Calculated properties

Calculations on NbBr5 on NbSi2(10-12) with Si termination and an H precoverage of 9.8 per nm² (cell cross-section 1.53 nm^2) with rev-vdW-DF2 (remark: the surface itself rearranges; the layer rearranges into a higher form than its reference, and a lower one may exist; it may split as it lands) yield a shortest Nb-Si distance (adsorbate Nb, surface Si) of 2.54 Å, a minimum Nb-Nb bond length between adsorbate and surface of 3.37 Å, a shortest Br-Si distance (adsorbate Br, surface Si) of 2.34 Å, a shortest Br-Nb distance (adsorbate Br, surface Nb) of 2.67 Å and a maximum Nb–Br bond distance in the adsorbate of 2.83 Å.